## Au2Ni3Sn2 [C2/m]
MACE-MPA-0 (machine-learned potential) results
ΔH$_f$: -0.02 eV per atom

## W$_2$MoSi$_6$ [Fmmm, no. 69]
DFT-r2SCAN results
remark: doubtful: it includes the strain energy of another functional's geometry
ΔH$_f$: -0.36 eV per atom

## Pd3PtSe4S4 [P-1]
DFT (LDA) results
remark: doubtful: it relaxed to a cell whose proportions differ from the given one's by over 8%
ΔH$_f$: -0.30 eV per atom

## Hf$_2$SnS$_6$ [C2/m, no. 12]
DFT-PBEsol results
remark: doubtful: it includes the strain energy of another functional's geometry
ΔH$_f$: -1.19 eV per atom